Calculated properties

1. SrCaSb [P4/nmm]: r2SCAN+rVV10 ΔHf -1.05 eV atom⁻¹
2. tetragonal lithium scandium oxide [I4_1/amd, No. 141], ion: Li, by: vacancy, directions: 1: r2SCAN (on a learned potential's structures, which DFT didn't relax again where its forces were small, with any size correction from that potential's own relaxations) migration barrier for vacancy-mediated Li diffusion 0.78 eV
3. Ba4CaPtIn2 [Fmmm]: r²SCAN volume per atom 40.1 Å^3/atom
4. Mn9O8Br2 [P-4m2]: r2SCAN+U (remark: the magnetic order is undecided) maximum atomic magnetic moment μ_max 4.02 μB, Js 0.20 T, energy gain of the FM state over the most stable alternative spin configuration -163 meV per magnetic atom
5. HgNiO2 [P63/mmc]: r2SCAN+rVV10 mass per unit volume 9.66 g cm⁻³, atomization energy per atom 3.67 eV atom⁻¹
6. orthorhombic VFeB2 [Imma, No. 74]: r²SCAN ΔHf -0.56 eV atom⁻¹
7. cubic SBr3 [Pm-3m, No. 221]: r2SCAN+D4 ΔHf 0.23 eV atom⁻¹
8. triclinic CuMoF6 [P-1, No. 2]: r2SCAN+U magnetic moment per atom 0.12 μ_B/atom